Simulation summary

When orthorhombic InGaAsSb (P222₁, #17) is calculated with PET-OMat-S (machine-learned potential), the energy relative to the Pmm2 ordering is -0.489 meV/atom.
We ran r²SCANh on orthorhombic TlGaPAs (Ima2, #46) (remark: doubtful: it includes the strain energy of another functional's geometry) and found that its energy relative to the Pmm2 ordering is 1.231 meV/atom.